Calculated properties

With PET-OMat-S+D3(BJ) (machine-learned potential), we obtain for In1 Li1 Te2 (P3m1, #156) a bulk modulus of 26 GPa.

With GGA-PBEsol, we obtain for Ni1 Pt1 Ru2 (P3m1, #156) a bulk modulus of 294 GPa.

Calculations on Al1 N3 Sc2 (C2/m, #12) with PET-MAD-S 1.6 (machine-learned potential) yield a bulk modulus of 208 GPa.

Calculations on HgCdTe2 (I-42d) with GGA-PBEsol yield a bulk modulus of 42 GPa.